Simulation summary

Crystal; System; Theory; Remark; Result
amorphous Si36N34H30 at 2.530 g/cm³; -; r2SCAN+rVV10; "a learned potential made the glass; this method failed its lab check; its conductivities tend to be low"; "diffuson thermal conductivity (Allen-Feldman) at 300 K 0.950 W m⁻¹ K⁻¹; α(300 K) 0.473 mm²/s"
a-In0.52Sn0.28Zn0.2O1.54; -; r2SCAN+rVV10; "a learned potential made the glass; this method failed its lab check; its conductivities tend to be low"; "Allen–Feldman κ at 100 K 0.444 W m⁻¹ K⁻¹; Allen–Feldman κ at 150 K 0.580 W m⁻¹ K⁻¹; Allen–Feldman κ at 200 K 0.674 W m⁻¹ K⁻¹; Allen–Feldman κ at 250 K 0.738 W m⁻¹ K⁻¹; Allen–Feldman κ at 400 K 0.836 W m⁻¹ K⁻¹; Allen–Feldman κ at 500 K 0.865 W m⁻¹ K⁻¹"
a-Se60Ge23Ga17; -; r2SCAN+rVV10; a learned potential made the glass; "harmonic phonon specific heat at 100 K 0.222 J/(g K); harmonic phonon specific heat at 150 K 0.269 J/(g K); harmonic phonon specific heat at 200 K 0.291 J/(g K); harmonic phonon specific heat at 250 K 0.304 J/(g K); harmonic phonon specific heat at 300 K 0.311 J/(g K); harmonic phonon specific heat at 400 K 0.318 J/(g K)"
a-La2O3-SiO2 (31.9 mol% SiO2, balance La2O3); -; r2SCAN meta-GGA; a learned potential made the glass; static dielectric constant ε_0 22.121
a-Zn0.53Sn0.47O1.47; -; r2SCAN+rVV10; a learned potential made the glass; "high-frequency dielectric constant 4.29; static dielectric constant ε_0 15.3"
amorphous As30Ge24Te26Se20; -; r2SCAN+rVV10; a learned potential made the glass; "high-frequency dielectric constant 12.5; static dielectric constant ε_0 17.5"
a-Te48Ge28As24; -; r2SCAN+D3; a learned potential made the glass; formation energy E_f 0.077 eV/atom
amorphous Y2O3/P2O5-doped SiO2 (13.9 mol% Y2O3 and 6.6 mol% P2O5); -; r2SCAN+rVV10; "a learned potential made the glass; this method failed its lab check; its conductivities tend to be low"; "Allen–Feldman κ at 100 K 0.394 W m⁻¹ K⁻¹; Allen–Feldman κ at 150 K 0.523 W m⁻¹ K⁻¹; Allen–Feldman κ at 200 K 0.610 W m⁻¹ K⁻¹; Allen–Feldman κ at 250 K 0.672 W m⁻¹ K⁻¹; Allen–Feldman κ at 400 K 0.786 W m⁻¹ K⁻¹; Allen–Feldman κ at 500 K 0.828 W m⁻¹ K⁻¹"
a-Al2O3-SiO2-TiO2-HfO2 (27.4 mol% TiO2, 23.8 mol% HfO2 and 19 mol% Al2O3, balance SiO2); -; r2SCAN+rVV10; a learned potential made the glass; "density (d) 4.389 g cm⁻³; modulus of elasticity in tension 110.632 GPa; average cation coordination number 4.882; mean bond length 1.871 angstrom; ΔE_f -3.244 eV/atom"
Fe80B13Si7 amorphous alloy; -; r2SCAN meta-GGA; "a learned potential made the glass; this method failed its lab check"; vibrational thermal conductivity κ_vib (300 K) 0.95 W m⁻¹ K⁻¹
a-Al2O3-HfO2-Y2O3 (37.6 mol% Al2O3 and 12.8 mol% Y2O3, balance HfO2); -; r2SCAN+rVV10; "a learned potential made the glass; this method failed its lab check; its conductivities tend to be low"; "Allen–Feldman κ at 100 K 0.383 W m⁻¹ K⁻¹; Allen–Feldman κ at 150 K 0.565 W m⁻¹ K⁻¹; Allen–Feldman κ at 200 K 0.708 W m⁻¹ K⁻¹; Allen–Feldman κ at 250 K 0.814 W m⁻¹ K⁻¹; Allen–Feldman κ at 400 K 0.993 W m⁻¹ K⁻¹; Allen–Feldman κ at 500 K 1.05 W m⁻¹ K⁻¹"
a-Ga0.4O0.6; gallium-site titanium (Ti_Ga), site average; HSE06 hybrid DFT; "this method failed its lab check; a learned potential made the glass; only 1 of 6 sites gave a value"; "(0/-) defect level above the top of the valence band 4.94 eV; (0/-) defect level below the bottom of the conduction band -1.08 eV"
a-Ta2O5-HfO2 (47.3 mol% HfO2, balance Ta2O5); -; r2SCAN+rVV10; a learned potential made the glass; "density (d) 7.885 g cm⁻³; modulus of elasticity in tension 89.031 GPa; average cation coordination number 5.805; mean bond length 2.008 angstrom; ΔE_f -3.210 eV/atom"
amorphous Ge11Se81Te8; -; r2SCAN+rVV10; "a learned potential made the glass; its conductivities tend to be high"; "glass-limit thermal conductivity at 300 K from Cahill's formula 0.23 W m⁻¹ K⁻¹; high-temperature limit of the Cahill-Pohl minimum thermal conductivity 0.24 W m⁻¹ K⁻¹; speed of sound (longitudinal) 2.04 km s⁻¹; shear sound velocity 1.08 km s⁻¹"
a-Se46.9Te19.1Ge19Si9Ga6; -; a learned potential; -; "mass per unit volume 4.307 g cm⁻³; atom density 31.656 atoms/nm³; average coordination number 2.727"
Mo51W49 amorphous alloy; -; r2SCAN meta-GGA; "a learned potential made the glass; some cells are partly ordered; this method failed its lab check"; "κ_total at 300 K 7.02 W m⁻¹ K⁻¹; k_e (T = 300 K) 6.38 W m⁻¹ K⁻¹; vibrational thermal conductivity κ_vib (300 K) 0.64 W m⁻¹ K⁻¹"